DFT results

The (100) surface of V8Cr [I4/mmm] (4.4 Å film) was studied in DFT (LDA), where its work function equals 4.05 eV.

Within DFT-HSE06, Zn₂Hg₂CdTe₅ [C2, no. 5] is found to have a lattice constant a of 14.24 Å, a lattice constant b of 6.397 Å, a lattice constant c of 10.07 Å, a density of 6.528 g/cm³, a mean distance to the nearest neighbour of 2.716 Å and a β of the conventional cell of 134.7 °.

A (100)-oriented film of Nb₂ZrC₂ (thickness: approx. 10 Å, indexing: ordered cell, substitution: Si for outermost C) was studied in HISS, where its work function equals 4.60 eV.

The point defect Ir_Zr (6-fold site) in hexagonal zirconium monoxide [P-62m, no. 189] (1 out of 27) was studied in r2SCAN+SOC, where its density of states within about 0.4 eV of the Fermi level equals 0.136 states/eV per atom.

A (10-10) film of Y3Rh2Au3 (about 12 Å thick (on the ordered crystal's own axes), with Pd for the outermost Rh) was studied in DFT-PBEsol (remark: doubtful), where its density of states within about 0.2 eV of the Fermi level equals 0.599 states/eV per atom.

Within PET-OMat-S+D3(BJ) (machine-learned potential), the point defect Asᵢ⁰ in As (arsenic) [P-3m1, no. 164] (vs. pure elements, 36 atoms/cell) (remark: doubtful: it relaxed to a cell whose proportions differ from the given one's by over 8%) is found to have a formation energy of 1.76 eV.

PtMnSe₄ [P2/m, no. 10] was studied in DFT-HSE06, where its largest spin moment on one atom equals 3.815 μB.

The (010) face of IrFe₂ [Cmcm, no. 63] (film thickness 13.2 Å) was studied in DFT-PBEsol (remark: not the ground state; doubtful), where its work function equals 4.87 eV.

Ta2Nb [P-3m1] was studied in v2-sregTM, where its density of states within about 0.2 eV of the Fermi level equals 1.284 states/eV per atom and its mean Fermi velocity equals 3.865 10⁵ m/s.

Within DFT-HSE06, a (100)-oriented film of InAg₄Au (thickness: approx. 13 Å, indexing: ordered cell, substitution: Pd for outermost Ag) is found to have a work function of 4.65 eV.

Within DFT-HSE06, the point defect Tl_Sn in SnPdScLi [F-43m, no. 216] (1 out of 8) is found to have a computed widest gap near the Fermi level of 0.531 eV and a computed gap between filled and empty levels of 0.000 eV.

The point defect Sn_Bi (12-fold site) in Bi₂Ba₅O₂ [P4/mmm, no. 123] (1 out of 8) was studied in DFT-HSE06, where its net spin moment of the cell equals 1 μB and its largest spin moment on one atom equals 0.425 μB.

The point defect V_Si⁰ (site 2 of 3) in Pt₃TiCa₂Si₄ [P-4m2, no. 115] (vs. pure elements, 40 atoms/cell) was studied in DFT (LDA) (remark: doubtful: it includes the strain energy of another functional's geometry), where its formation energy equals 1.88 eV.

Within DFT-PBEsol, the (110) face of Au₃TiMg₂ [P4/mmm, no. 123] (film thickness 8.9 Å) (remark: doubtful) is found to have a spin polarisation near the Fermi level of 2.06 %.

Within DFT-r2SCAN, the (100) surface of Na2AgPO4 [I-42m] (9.6 Å film) is found to have an ionization potential of 4.95 eV.

The (100) face of AgAu₈Pd₂ [C2/m, no. 12] (film thickness 14.0 Å) was studied in optB88-vdW (remark: doubtful), where its density of states within about 0.2 eV of the Fermi level equals 0.338 states/eV per atom.

The point defect N_O (5-fold site) in WCuBa₂O₆ [I4/mmm, no. 139] (1 out of 24) was studied in DFT-r2SCAN, where its net spin moment of the cell equals 4.994 μB and its largest spin moment on one atom equals 0.797 μB.

Within r2SCAN+SOC, InIrCa₂N [P4/mmm, no. 123] is found to have a density of states within about 0.4 eV of the Fermi level of 0.426 states/eV per atom.

The (101) face of ZnSr₄Ba [P4/mmm, no. 123] (film thickness 11.6 Å) was studied in DFT (LDA), where its surface energy equals 0.82 J/m2.

Within DFT-PBEsol, a neutral Zn vacancy (site 3 of 3) in Mg3CdZn3O7 [Cm] (28-atom cell, from the pure elements) is found to have a formation energy of 5.99 eV.

The (100) face of Ni₂Sc₂Si [Immm, no. 71] (film thickness 3.9 Å) was studied in DFT-PBEsol, where its density of states within about 0.2 eV of the Fermi level equals 0.919 states/eV per atom.

The point defect In_Si (4-fold site) in SnSi₃CGe₃ [Amm2, no. 38] (1 out of 12) was studied in DFT-PBEsol, where its substitution energy equals -0.71 eV.

Within DFT-PBEsol, LaCaSi₂ [Cmcm, no. 63] is found to have a bulk modulus of 58 GPa.

Within DFT-HSE06, the (110) surface of Ca4O3F2 [C2/m] (12.6 Å film) is found to have an ionization potential of 4.75 eV.